The (131) surface of Mg2HfIn3 in Cmmm was studied in DFT (r2SCAN), where its surface energy per unit area equals 0.83 J/m2.
Within r²SCAN+rVV10, Ca3Cu3Ga8 in Immm is found to have a volume of 17.6 Å^3/atom.
Within DFT-PBEsol, the (210) surface of CsCl-type RuSi in Pm-3m is found to have a surface energy per unit area of 2.28 J/m2.
1T-HfS2 in P-3m1 was studied in r²SCAN+rVV10, where its lowest optical phonon frequency at Γ equals 158 1/cm and its highest Γ-point phonon frequency including LO–TO splitting equals 335 1/cm.
CaGa2As2 in R-3m was studied in DFT (r2SCAN), where its lowest E<sub>f</sub> (antisite pair) equals 2.53 eV.
A (100)-oriented surface of CuNi<sub>2</sub>O<sub>4</sub> in Fd-3m was studied in PET-MAD, on structures that it relaxed and DFT didn't (remark: on (100), next to Ni and O), where its MLIP activation barrier E<sub>a</sub> for H<sub>2</sub> dissociation from the gas phase at MLIP-optimized geometries equals 0.68 eV, its H<sub>2</sub> dissociation TS energy from a machine-learning potential on structures it optimized equals 0.68 eV and its E<sub>ads</sub>(dissociated H<sub>2</sub>, adjacent fragments, MLIP//MLIP) equals -0.16 eV.
Sr2Ga2O5 in Pbam was studied in hybrid DFT (HSE06), where its computed E<sub>g</sub> equals 3.13 eV.
Within DFT-PBEsol, Zr<sub>2</sub>Ru<sub>5</sub>Si<sub>3</sub> in R-3m is found to have a net spin moment of 0.00 Bohr magnetons per atom.
Bi<sub>2</sub>Ge<sub>2</sub>Se<sub>5</sub> in P-3m1 was studied in G0W0 from r²SCAN, where its computed E<sub>g</sub>^G₀W₀ equals 0.65 eV.
Within DFT (r2SCAN), V<sub>2</sub>FeGe in P4<sub>2</sub>/mmc is found to have a site magnetic moment (max.) of 2.53 Bohr magnetons, a magnetic polarization J of 0.36 T, an abs((N_↑ − N_↓)/(N_↑ + N_↓)) at E<sub>F</sub> of 23 % and an energy by which FM order is favored over the best competing order of 30 meV per magnetic atom.
NaSrZrSbO<sub>6</sub> in F-43m was studied in hybrid DFT (HSE06), where its computed minimum direct energy gap equals 5.51 eV and its computed band gap with SOC equals 5.47 eV.
Sc3SnB in Pm-3m was studied in r²SCAN+rVV10, where its formation energy equals -0.70 eV/atom.
Within hybrid DFT (HSE06), MgCd<sub>7</sub>O<sub>8</sub> in Cm is found to have a net spin moment of 0.00 Bohr magnetons per atom.
Bi<sub>2</sub>MgTe<sub>4</sub> in R-3m was studied in hybrid DFT (HSE06), where its computed E<sub>g</sub> equals 1.19 eV.
Within r²SCAN+rVV10, Hg6Si2O7 in C2/m is found to have a net spin moment of 0.00 Bohr magnetons per atom.
A (110)-oriented surface of Sc<sub>2</sub>NiSi<sub>3</sub> in Fmmm (non-spin-polarized) was studied in DFT (r2SCAN), where its surface energy per unit area equals 1.39 J/m2.
LaMnN2 in Pmmn was studied in DFT (r2SCAN), where its computed minimum direct energy gap equals 0.71 eV.
Within r²SCANh, YBi<sub>3</sub>Nb<sub>12</sub>O<sub>36</sub> in Cm is found to have a formation energy of -2.74 eV/atom.
NaAu<sub>4</sub>In<sub>2</sub> in I4/mmm was studied in DFT (r2SCAN), where its formation energy equals -0.27 eV/atom.
A (010)-oriented surface of BiSb<sub>3</sub>O<sub>4</sub>Br<sub>4</sub> in Amm2 was studied in r²SCAN+rVV10, where its surface energy per unit area equals 0.44 J/m2.
In the lab, CdIn2S4 (Fd-3m) shows a density of 5 g/cm³. cadmium indium sulfide in Fd-3m was studied in DFT (r2SCAN), where its crystal density equals 4.80 g/cm^3, its energy above the lowest-energy combination of other phases equals -35 meV atom⁻¹ and its cohesive energy equals 3.34 eV/atom.
Ag<sub>3</sub>AuGa in Pnma (compare: mixture) was studied in DFT-PBEsol, where its GGA-PBEsol bandgap E<sub>g</sub> equals 0.00 eV.
Within r²SCAN+rVV10, TaFeSi in Pnma is found to have a site magnetic moment (max.) of 2.14 Bohr magnetons, a magnetic polarization J of 0.00 T, an abs((N_↑ − N_↓)/(N_↑ + N_↓)) at E<sub>F</sub> of 0.00 % and an energy by which FM order is favored over the best competing order of -83 meV per magnetic atom.
Within the study of a defect (r²SCAN, against HSE06's band edges), the point defect Au<sub>Si</sub> in 2H-silicon carbide in P6<sub>3</sub>mc is found to have a defect formation energy E<sub>f</sub> (E<sub>F</sub> at midgap, most favorable chemical potentials) of 6.14 eV.